DFT results

GW (G₀W₀@r2SCAN) run on TeSe2 (C2), 2D sheet, number of layers: 1 finished: calculated smallest valence-to-conduction band gap at the same k-point = 3.595 eV
rVV10 run on MgSi2O5 (Cmcm), (001) surface plane, 19.2 Å thick layer finished: calculated smallest valence-to-conduction band gap at the same k-point = 3.430 eV
HSE06 run on Na2AgAsS4 (I-4) finished: calculated smallest valence-to-conduction band gap at the same k-point = 2.386 eV
HSE06 run on Li4CuNBr2 (Immm) finished: calculated smallest valence-to-conduction band gap at the same k-point = 2.422 eV